We ran r²SCAN on a neutral Zr vacancy (V_Zr) (next to 6 Pt, 5 Si and 4 Zr) in Zr3TiPt4Si4 [Pm, No. 6] (24-atom supercell) and found that its density of electronic states g(E) within roughly 0.4 eV on either side of the Fermi level is 0.469 states/eV per atom.
We ran PBE on Ni6PGa2 [P-62m, No. 189] and found that its density of electronic states g(E) within roughly 0.4 eV on either side of the Fermi level is 0.485 states/eV per atom.
When ScCuSi [P31m, No. 157] is calculated with PBEsol, the density of electronic states g(E) within roughly 0.4 eV on either side of the Fermi level is 0.247 states/eV per atom.
We ran PBE on Cu substituting for Fe (Cu_Fe) in FePdPb4 [I422, No. 97] (dopant: Cu, 25%) and found that its density of electronic states g(E) within roughly 0.4 eV on either side of the Fermi level is 0.647 states/eV per atom, its electron spin polarization in an energy window around E_F is -36.24 %, its net spin magnetic moment per cell is 7.334 Bohr magnetons and its largest local spin magnetic moment μ_spin is 2.549 Bohr magnetons.
We ran PBEsol on Ta substituting for Zr (Ta_Zr) (site 1 of 2) in HfZr2TiSi4 [Pm, No. 6] (dopant: Ta, 12.5%) and found that its density of electronic states g(E) within roughly 0.4 eV on either side of the Fermi level is 0.335 states/eV per atom.
When a neutral Nb vacancy (next to 6 S) in NbSSe [P-6m2] (24-atom cell) is calculated with vdW-DF-cx, the density of electronic states g(E) within roughly 0.4 eV on either side of the Fermi level is 0.627 states/eV per atom.
We ran rev-vdW-DF2 on Zr substituting for Y (Zr_Y) in cubic Laves phase YIr2 (dopant: Zr, 12.5%) (remark: doubtful: the average over energy may be far from the value at the Fermi level itself, and can even change the other way) and found that its density of electronic states g(E) within roughly 0.4 eV on either side of the Fermi level is 0.762 states/eV per atom.
We ran PBE on Cd substituting for Zn in PdZnAl4 [I422] (1 in 4) and found that its density of electronic states g(E) within roughly 0.4 eV on either side of the Fermi level is 0.352 states/eV per atom.
When HfZrTi2Si8 [Cm, No. 8] is calculated with PBEsol, the density of electronic states g(E) within roughly 0.4 eV on either side of the Fermi level is 0.271 states/eV per atom and the excess enthalpy over a mechanical mixture of Amm2 ZrTiSi4 and Amm2 HfTiSi4 is 0.120 meV/atom.
We ran LDA on LaFe4P12 [Im-3] and found that its density of electronic states g(E) within roughly 0.4 eV on either side of the Fermi level is 0.299 states/eV per atom.
When niobium carbide (NbC) [P-6m2, No. 187] is calculated with r²SCAN, the density of electronic states g(E) within roughly 0.4 eV on either side of the Fermi level is 0.716 states/eV per atom.
We ran PBE+D3(BJ) on Bi substituting for Mo (Bi_Mo) (site 1 of 2) in WMo2ReS8 [Pmm2, No. 25] (substituted fraction x = 1/4) and found that its density of electronic states g(E) within roughly 0.4 eV on either side of the Fermi level is 0.138 states/eV per atom.
When W substituting for Zr (W_Zr) in zirconium trichloride (ZrCl3) [P6_3/mcm, No. 193] (substituted fraction x = 1/6) is calculated with PBE+D3(BJ), the density of electronic states g(E) within roughly 0.4 eV on either side of the Fermi level is 0.385 states/eV per atom.
When P substituting for C (P_C) (site 2 of 3) in HfTa2C3 [P-3m1, No. 164] (dopant: P, 5.56%) is calculated with PBEsol, the density of electronic states g(E) within roughly 0.4 eV on either side of the Fermi level is 0.282 states/eV per atom.
We ran LDA on Ti2VFe3 [P-3m1, No. 164] (remark: doubtful) and found that its density of electronic states g(E) within roughly 0.4 eV on either side of the Fermi level is 0.809 states/eV per atom and its electron spin polarization in an energy window around E_F is 22.78 %.
We ran r2SCAN+D3(BJ) on Mo2SeTe3 [Pm] and found that its density of electronic states g(E) within roughly 0.4 eV on either side of the Fermi level is 0.297 states/eV per atom.